Computed values

## YNiZn2 (space group Cmcm)
r2SCAN meta-GGA results
mean atomic volume: 16.7 Å^3/atom